Simulation summary

[DFT-r2SCAN] wurtzite aluminum nitride (P63mc, No. 186), substitutional germanium on the aluminum site adjacent to substitutional carbon on the nitrogen site, defect charge of 0: average Bader charge of 2 Al atoms 3.7 Å from the defect center = 2.41 e, Bader charge of one N atom 3.7 Å from the defect center = -2.41 e
[r2SCAN on r2SCAN+rVV10 geometries] pristine NiAl(110), surface Al atom (bonded to 6 Ni and 4 Al, and to W of the adsorbate; 0.1 Å above the adsorbate-free surface's top heavy atom) beside reacted W(CO)6 (split into C5O5W (on Al and Ni) and CO (on Ni)), adsorbed at a surface density of 1.08 × 10¹⁴ per cm² (remark: other products may be lower): Q_Bader of Al (ground state) = 1.55 e, Al Bader charge (core-hole state, incl. hole charge) = -0.07 e
[DFT-r2SCAN] α-aluminium oxide, oxygen interstitial adjacent to substitutional gallium on the aluminum site, charge 0, atom: Al with 7 O at 1.84 to 2.28 Å, 1.8 Å from the defect: QTAIM atomic charge of Al in the ground state = 2.53 e, Al Bader charge variation ΔQ with respect to the perfect lattice = 0.01 e
[r2SCAN on r2SCAN+rVV10 geometries] pristine RuAl(110), surface Al atom (bonded to 6 Ru and 2 Al, and to F of the adsorbate; level with the adsorbate-free surface's top heavy atom; one of 2 alike) beside reacted CF3 (split into CF (on Ru) and 2 × F (on Al and Ru)), adsorbed at a surface density of 1.00 × 10¹⁴ per cm² (remark: other products may be lower): Q_Bader of Al (ground state) = 2.04 e, Al Bader charge (core-hole state, incl. hole charge) = 0.89 e